Q: What does r²SCAN+rVV10 give for a short-circuited TiN(111)/Hf0.5Zr0.5O2(001)/TiN(111) capacitor with a polar Pca2_1 film and Ti-terminated electrodes (8 cation planes, ordered alloy model, TiN in the rock-salt structure strained to fit the film, abrupt interfaces with a single polar domain, P counted from cubic fluorite, top-interface first electrode plane with its metal swapped for W, polarized toward the top interface) (remark: not checked against measurements; the reference film became distorted at an interface)?
A: The change in the top-interface n-type Schottky barrier height relative to the unmodified interface is 1.21 eV.

Q: What does TASK on r²SCAN+rVV10 geometries give for a shorted capacitor of polar (Pca21) Hf0.5Zr0.5O2 (001) between W(110) electrodes (8 cation planes thick, ordered alloy, bcc W strained to fit the film, abrupt single-domain model, polarization counted from cubic fluorite, with Ta in place of the metal of the electrode's first plane at its top interface, polarized away from the top interface) (remark: not checked against measurements)?
A: The change in the top-interface n-type Schottky barrier height relative to the unmodified interface is -0.24 eV.

Q: What does TASK on r²SCAN+rVV10 geometries give for (0001)-oriented wurtzite Al0.67Sc0.33N between short-circuited titanium-terminated TiN(111) electrodes (8 ML (cation planes), minority cation in zigzag chains, rocksalt TiN strained in-plane to the film, sharp interfaces, single domain, interfacial metal layer of the top electrode replaced by Mo, P pointing toward the top interface) (remark: not checked against measurements; the electrode is strained by up to 5.6%)?
A: The change in the top-interface n-type Schottky barrier height relative to the unmodified interface is -0.04 eV.

Task: estimate the RPBE on r²SCAN+rVV10 geometries result for a shorted capacitor of polar (Pca21) Hf0.5Zr0.5O2 (001) between Mo(110) electrodes (8 cation planes thick, ordered alloy, bcc Mo strained to fit the film, abrupt single-domain model, polarization counted from cubic fluorite, with Ru in place of the metal of the electrode's first plane at its top interface, polarized away from the top interface) (remark: not checked against measurements).
Answer: change in the top-interface n-type Schottky barrier height relative to the unmodified interface 0.28 eV